r2SCAN with HSE06 band edges predicts that Tb incorporated on the Ag sublattice in AgBaO9P3 [P2_12_12_1] (remark: further charges may be stable) has an unpaired electron count excluding 4f shells at charge +2 of 0.00 and an unpaired electron count excluding 4f shells at charge +1 of 1.
r2SCAN with HSE06 band edges gives Mg incorporated on the Sm sublattice in CN2O2Sm2 [P-3m1] (remark: further charges may be stable) an unpaired electron count excluding 4f shells at charge 0 of 1 and an unpaired electron count excluding 4f shells at charge -1 of 0.00.
r2SCAN with HSE06 band edges predicts that a zirconium dopant on a holmium site (ZrHo) in M-type HoTaO₄ has an unpaired electron count excluding 4f shells at charge +1 of 0.00, an unpaired electron count excluding 4f shells at charge 0 of 1 and an unpaired electron count excluding 4f shells at charge -1 of 0.00.
r2SCAN+rVV10 with HSE06 band edges predicts that Er on Ca's site in Ca6Sb2AsP [P21/c] (site 4e at 0.37 0.05 0.25) has an unpaired electron count excluding 4f shells at charge +1 of 0.00 and an unpaired electron count excluding 4f shells at charge 0 of 1.
r2SCAN with HSE06 band edges predicts that a dysprosium dopant on a lithium site (DyLi) in LiMg₄Os₂H₁₃ (lithium magnesium osmium hydride) [P6₃/mmc] (remark: further charges may be stable) has an unpaired electron count excluding 4f shells at charge +2 of 0.00, an unpaired electron count excluding 4f shells at charge +1 of 1 and an unpaired electron count excluding 4f shells at charge -1 of 1.
r2SCAN with HSE06 band edges predicts that Gd on Mg's site in Mg2SeS [P3m1] (site 1a at 0 0 0) (remark: further charges may be stable) has an unpaired electron count excluding 4f shells at charge +1 of 0.00 and an unpaired electron count excluding 4f shells at charge 0 of 1.
r2SCAN+rVV10 with HSE06 band edges predicts that cadmium on the erbium site (CdEr) in CsErCdTe₃ (cesium erbium cadmium telluride) [Cmcm] (remark: further charges may be stable) has an unpaired electron count excluding 4f shells at charge 0 of 1 and an unpaired electron count excluding 4f shells at charge -1 of 0.00.
r2SCAN with HSE06 band edges predicts that Dy on In's site in Ra2In2O5 [Ima2] (site 4a at 0 0 0.5) (remark: Its formation energy is below zero at every Fermi level, so either the crystal takes up this defect in bulk, or a competing phase that would limit it isn't listed) has an unpaired electron count excluding 4f shells at charge +1 of 1 and an unpaired electron count excluding 4f shells at charge 0 of 0.00.
r2SCAN+rVV10 with HSE06 band edges gives a praseodymium dopant on a tin site (PrSn) in CdI2-type SnSe₂ an unpaired electron count excluding 4f shells at charge +1 of 0.00, an unpaired electron count excluding 4f shells at charge 0 of 1 and an unpaired electron count excluding 4f shells at charge -1 of 0.00.
r2SCAN with HSE06 band edges gives a samarium dopant on a barium site (SmBa) in tetragonal BaWO₄ (remark: further charges may be stable) an unpaired electron count excluding 4f shells at charge +1 of 0.00 and an unpaired electron count excluding 4f shells at charge 0 of 1.
r2SCAN with HSE06 band edges predicts that a native praseodymium interstitial (Prᵢ) in cuspidine-type Pr₄Ga₂O₉ has an unpaired electron count excluding 4f shells at charge +3 of 0.00, an unpaired electron count excluding 4f shells at charge +2 of 1 and an unpaired electron count excluding 4f shells at charge +1 of 0.00.
r2SCAN with HSE06 band edges gives a manganese dopant on a neodymium site (MnNd) in NdSF [P4/nmm] an unpaired electron count excluding 4f shells at charge +3 of 3.